Computed values

With HSE06 hybrid DFT, we obtain for Hg₂PaBr₅ in I4/mmm a computed E_gap of 0.00 eV. Calculations on C₄₈H₂₀Cl₄ in P1̄ with HSE06 hybrid DFT yield a computed Eg (direct) of 2.76 eV and a computed fundamental gap including spin–orbit effects of 2.67 eV. With HSE06 hybrid DFT, we obtain for Na₂Ce₂Cl₇ in Imm2 a highest Ce on-site moment magnitude within atom-centered spheres of 1.16 μ_B. With r2SCAN meta-GGA, we obtain for CaAg₂SiF₈ in P2/m an Ag-site Vzz of 8.14 ×10²¹ V/m², an EFG asymmetry parameter η at the Ag site of 0.38, a Ca-site Vzz of 5.97 ×10²¹ V/m², an EFG asymmetry parameter η at the Ca site of 0.96, a magnitude of the Ca quadrupole coupling constant of 5.89 MHz and a highest ν_NQR(Ca) of 1.14 MHz. With r2SCAN+U, we obtain for Ni6OF11 in P1 an O-site Vzz of 16.8 ×10²¹ V/m², an EFG asymmetry parameter η at the O site of 0.13, a magnitude of the O quadrupole coupling constant of 10.4 MHz and a highest ν_NQR(O) of 3.11 MHz. Calculations on SrMg₆Zn₂ in P4/mmm with r2SCAN meta-GGA (remark: metallic, and in good metals electrons carry most of the heat) yield a Pugh's ratio B/G of 2.39, a vl of 4.64 km/s, a shear wave velocity of 2.41 km/s, a Debye velocity of 2.69 km/s, a θD of 280 K and a minimum phonon thermal conductivity of 0.64 W m⁻¹ K⁻¹. Calculations on ordered Ta₀.₄Nb₀.₆ in C2/m with r2SCAN meta-GGA yield an E_f of -0.01 eV per atom. With r2SCAN+rVV10, we obtain for Ag₂IrCl₈ in C2/m a m(Ir) of 0.48 μ_B. With r2SCAN shifted to the HSE06 gap + SOC, we obtain for KPaO2Se in P4mm a n(E ⊥ c) at 589 nm of 2.10 and a RI at 589 nm (along c) of 2.57. Calculations on CuNi2Se4 in Fd-3m with r2SCAN meta-GGA yield a Curie point temperature of 296 K, a mean-field estimate of the ordering temperature of 334 K, a Weiss constant θ of 334 K and a magnon bandwidth W of 417 meV. With r2SCAN+U+rVV10, we obtain for Rb₂AgVBr₆ in C2/m a mean net atomic charge of Rb from Bader analysis of 0.87 e, a mean net atomic charge of Ag from Bader analysis of 0.51 e, a mean net atomic charge of V from Bader analysis of 1.63 e and a mean net atomic charge of Br from Bader analysis of -0.65 e. With r2SCAN meta-GGA, we obtain for SrPd₂Sn in R3̄m a spectral reflectance R(λ) at 450 nm of 40 %, a spectral reflectance R(λ) at 550 nm of 48 %, a spectral reflectance R(λ) at 633 nm of 54 % and a spectral reflectance R(λ) at 650 nm of 58 %. With r2SCAN meta-GGA, we obtain for YZn₁₀Al₂ in Fmmm an imaginary part of the interband dielectric function at 3 eV of 19 and an imaginary part of the interband dielectric function at 5 eV of 4.2. Calculations on Mg₂In₃TiS₈ in R3̄m with HSE06 hybrid DFT yield a computed Eg (direct) of 2.02 eV. With r2SCAN meta-GGA, we obtain for Cr₂MnZnN in Amm2 a bare plasma frequency ωpl of 1.67 eV, an RMS Fermi velocity of 2.76 ×10⁵ m/s, a ρλ of 50.9 ×10⁻¹⁶ Ω m², an ωp,min of 1.46 eV, a largest principal plasma frequency of 1.78 eV and a resistivity × MFP along the best axis of 45.9 ×10⁻¹⁶ Ω m². With r2SCAN meta-GGA, we obtain for NbMnB₄ in Pbam a largest local spin moment inside an integration sphere of 1.82 μ_B and an E(best non-AM order) − E(best AM order) of -13 meV per magnetic atom. Calculations on Hf2Pd9Sb in P4/mmm with r2SCAN meta-GGA yield a bulk modulus B0 of 180 GPa. With r2SCAN+U, we obtain for Cu₂NiSnO₄ in P2/m an elastic tensor component C46 of 0.1 GPa. With r2SCAN meta-GGA, we obtain for HfTiC in P3m1 an imaginary part of the interband dielectric function at 3 eV of 14 and an imaginary part of the interband dielectric function at 5 eV of 11. With r2SCAN meta-GGA, we obtain for Sc₄PtAl₃ in P4/mmm an elastic tensor component C11 of 122 GPa, an elastic tensor component C12 of 89.6 GPa, an elastic tensor component C13 of 78.4 GPa, an elastic tensor component C33 of 116 GPa, an elastic tensor component C44 of 79.7 GPa and an elastic tensor component C66 of 87.2 GPa. With r2SCAN+U, we obtain for Sr₂DyPuO₆ in P2₁/c a mean net atomic charge of Sr from Bader analysis of 1.61 e, a mean net atomic charge of Dy from Bader analysis of 2.17 e, a mean net atomic charge of Pu from Bader analysis of 2.57 e and a mean net atomic charge of O from Bader analysis of -1.33 e. Calculations on ordered Mg₁.₅Zn₀.₅Pt in Cmmm with r2SCAN meta-GGA yield a maximum ρλ over the transport axes of 11.3 ×10⁻¹⁶ Ω m². Calculations on Ag3AsSe3 in R3c with r2SCAN meta-GGA yield a splitting of the top two valence bands of 1.19 eV. With r2SCAN+rVV10, we obtain for SrRe2O8 in P-3m1 a splitting of the top two valence bands of 0.00 eV. Calculations on Sr₂MgRh₄Ga₃ in P4̄m2 with r2SCAN meta-GGA yield a CIELAB lightness of 80, a CIELAB a* of 1, a b* value of 4 and a CIELAB chroma C* of 4. Calculations on NaGdPo2 in R-3m with r2SCAN+rVV10 yield a shortest Gd–Po distance of 3.19 Å and a shortest Na–Po distance of 3.28 Å. Calculations on BaYPd₂ in P4/mmm with r2SCAN meta-GGA yield an E_f of -0.72 eV per atom. Calculations on Cs₃Nd₂BiSe₆ in C2/m with r2SCAN+rVV10 yield an E_f of -1.66 eV per atom. Calculations on Ti₂Rh in I4/mmm with r2SCAN meta-GGA yield an imaginary part of the interband dielectric function at 0.5 eV of 48, an imaginary part of the interband dielectric function at 0.75 eV of 62, an imaginary part of the interband dielectric function at 1 eV of 43, an imaginary part of the interband dielectric function at 1.25 eV of 35, an imaginary part of the interband dielectric function at 1.5 eV of 29 and an imaginary part of the interband dielectric function at 2 eV of 37. With r2SCAN meta-GGA, we obtain for Ba₃Pt₂ScO₉ in P3̄m1 an E_f of -2.20 eV per atom. With r2SCAN meta-GGA, we obtain for Na₂Ni₃Se₄ in Fmmm a Ni 3d electron count per atom (filled states) of 8.8, a DOS-weighted average of E − E_VBM over occupied Ni 3d states of -1.81 eV, a Se 4p electron count per atom (filled states) of 4.7 and a DOS-weighted average of E − E_VBM over occupied Se 4p states of -3.77 eV. Calculations on ScZr₂Mn₉ in C2 with r2SCAN meta-GGA yield a N(EF) of 0.64 per eV per atom.